When HfVTi2O8 (Cmmm) (+1.6% uniaxial strain along [100], other dimensions held) is calculated with vdW-DF-C09 (remark: doubtful), the density of states N(E) averaged over approximately E_F ± 0.4 eV is 0.275 states/eV per atom and the spin polarisation in the vicinity of the Fermi level is 90.60 %.

When CaBe3O4 (Amm2, no. 38) is calculated with PBE+U, the calculated minimum vertical band gap is 3.734 eV.

We ran r2SCAN meta-GGA on Zn2LiNa3S4 (Imm2, no. 44) (+1.6% [100] uniaxial strain) (remark: doubtful) and found that its hole effective mass (harmonic mean over directions) is 0.705 m₀.

When Li2SbAsO6 (R-3, no. 148) (0% unlike-species pairs, R-3 ordering) is calculated with r2SCAN meta-GGA, the calculated density is 4.924 g/cm^3, the mean NN distance is 1.929 angstrom, the lattice parameter along the a axis is 5.009 angstrom and the lattice constant c is 28.54 angstrom.

When Cr2VHf4N7 (C2/m, no. 12) is calculated with DFT (PBEsol) (remark: doubtful), the net magnetization is 0.5 μB/atom.

We ran PET-OMat-S (machine-learned potential) on Al12MoCrTi2 (P4/mmm, no. 123) and found that its bulk modulus B is 109 GPa.

When V2PtP2Br2 (C2/m, no. 12) (+1% [100] uniaxial strain) is calculated with DFT (PBE), the density of states N(E) averaged over approximately E_F ± 0.2 eV is 0.518 states/eV per atom, the E_strain is 0.697 meV per atom and the uniaxial normal stress (compression negative) is 1.291 GPa.

We ran DFT (PBEsol) on Ga3PAs2 (P3m1) and found that its hole effective mass (harmonic mean over directions) is 0.115 m₀.

We ran DFT (PBE) on VTi2TaSi4 (Pmmm, no. 47) (ε_biax = -3.6% in the (001) plane) and found that its average volume per atom is 14 Å³ per atom.

We ran MACE-MPA-0 (machine-learned potential) on RuTiSr2O6 (I4/m, no. 87) (remark: without LO-TO splitting) and found that its ω_max(Γ) is 697 cm-1.

We ran optB86b-vdW on SnC (tin carbide) (P6_3/mmc, no. 194) and found that its average volume per atom is 23 Å³ per atom.

We ran DFT (PBEsol) on ordered In0.4Ga0.6P (R3m, no. 160) (ε_biax = -2.25% in the (0001) plane) and found that its conduction-band effective mass is 0.09 m₀.